First-principles data

We ran CCSD(T) with measured sublimation enthalpies and rev-vdW-DF2's formation energy of the solid on the reaction 8 Al(CH3CH(CH2)CH3)3(g) + Ta(CH3)3Cl2(g) → Al3Ta(s) + 3 Al(CH3CH(CH2)CH3)2(CH3)(g) + 2 Al(CH3CH(CH2)CH3)2Cl(g) + 14 CH3C(CH2)CH3(g) + 7 H2(g) and found that its change in enthalpy on reaction, ΔH, at 298 K is 5.97 eV.